r2SCAN+U run on Mn2FeSbO6 (P21/c) finished: formation energy = -1.8 eV per atom